The reaction O-H* + SiH(NMe2)3 → O-SiH(NMe2)2* + HNMe2 (first ligand exchange) on hydroxylated monoclinic HfO2(001), with 7.6 bridging OH per nm² (1.06 nm² cell) was studied in RPBE//r²SCAN+rVV10 (remark: r2SCAN+rVV10 missed its lab check on barriers), where its activation energy from the adsorbed state equals 0.64 eV, its ETS relative to the separated reactants equals 1.28 eV and its reverse activation energy relative to the adsorbed products equals -0.02 eV.

Within r²SCAN with HSE06 band edges, Re incorporated on the Zn sublattice in cubic ordered Mg₀.₂₅Zn₀.₇₅Se (space group #215) (an ordered alloy, with the pure elements as reservoirs) (remark: not checked against measurements) is found to have an energy of defect formation with the Fermi level at the gap centre of 4.47 eV and a most stable charge state with the Fermi level at midgap of 1 e.